Within RPBE//rev-vdW-DF2, the reaction Mo((CH3)3CN)2* + O* → Mo(CH3C(CH2)(CH3)N)((CH3)3CN)* + OH* on Mo(321) is found to have an activation barrier from the separately adsorbed reactants of 1.10 eV.
RhCl(CO)2* + Si* → Rh(CO)2* + SiCl* on Rh(211) was studied in rev-vdW-DF2 (remark: this method missed its lab check; the barrier may be too low, as DFT didn't follow the whole path; a much lower path may exist), where its activation barrier from the separately adsorbed reactants equals 1.55 eV.
Within optB88-vdW//rev-vdW-DF2, the reaction CH2CHCHCH2* + O* → CH2CHCCH2* + OH* on Ir(211) (remark: the same calculation in rev-vdW-DF2 missed its lab check) is found to have an activation barrier from the separately adsorbed reactants of 2.19 eV.
the reaction dmbd* + O* → CH3C(CH)C(CH2)CH3* + OH* on Ru(10-11) (dmbd: 2,3-dimethylbutadiene) was studied in RPBE//rev-vdW-DF2, where its activation barrier from the separately adsorbed reactants equals 1.28 eV.